Computed values

formula	symmetry	case	functional	remark	result
monoclinic Be2Si2NAs3	C2	-	DFT-PBEsol	-	directionally averaged hole effective mass (harmonic mean) 0.448 m0; optical transition energy (median) 4.275 eV
trigonal RbLiGeF6	P312	-	rSCAN	doubtful	directionally averaged hole effective mass (harmonic mean) 8.926 m0
monoclinic SbGaS2Se	Cm	-	DFT-HSE06	doubtful	directionally averaged hole effective mass (harmonic mean) 0.953 m0
orthorhombic ordered In0.2Al0.8As0.2Sb0.8	Imm2	-	optPBE-vdW	-	directionally averaged hole effective mass (harmonic mean) 0.157 m0
hexagonal La2Te2HF	P-6m2	-	DFT-HSE06	doubtful: two programs disagree under PBEsol	directionally averaged hole effective mass (harmonic mean) 0.579 m0
monoclinic C16H6Cl2N4	P2_1/c	P = 4 GPa	r2SCAN+D3(BJ)	-	directionally averaged hole effective mass (harmonic mean) 1.805 m0
orthorhombic ordered GeSe0.25Te0.75	Pmc2_1	-	TM	-	directionally averaged hole effective mass (harmonic mean) 0.142 m0
tetragonal YAgSe2	P-42_1m	-	MS-B86bl	-	directionally averaged hole effective mass (harmonic mean) 0.500 m0
tetragonal MgMnSe2	P-4m2	(001) biaxial strain, ε = +2%	AM05	-	directionally averaged hole effective mass (harmonic mean) 0.404 m0; largest local spin magnetic moment μ_spin 4.464 Bohr magnetons
MgIn2S4	R-3m	-	rev-vdW-DF2	doubtful	directionally averaged hole effective mass (harmonic mean) 0.848 m0
orthorhombic ordered Al0.625Ga0.375N	C222	uniaxial [100] strain of +1.5%, laterally clamped	DFT-PBEsol	doubtful	directionally averaged hole effective mass (harmonic mean) 0.782 m0
tetragonal CaTiO3 perovskite	-	uniaxial [100] strain of +2.4%, laterally clamped	DFT-PBEsol	doubtful	directionally averaged hole effective mass (harmonic mean) 1.939 m0